Calculated properties

Compound & Case & Functional & Remark & Charge state with minimum formation energy at the GaAs VBM [e] & Charge state with the lowest formation energy for E_F at the CBM of GaAs [e] \\
\hline
As on Ga's site near the interface of Al2O3 on As-terminated GaAs(001) & 5.2 Å into the GaAs from interface 2, the lower As-terminated (001) face of GaAs against Al2O3, at a site bonded to 4 As & HISS & one site in one model; shallow levels aren't counted & 2 & 0.00 \\
interface-adjacent H interstitial at the coherent In0.5Ga0.5P/GaAs(001) heterointerface & 7.1 Å into the GaAs from interface 1, bonded to 1 As + 1 Ga at charge +1, bonded to 1 Ga at charge -1 & HISS & one site in one model; shallow levels aren't counted & 1 & -1 \\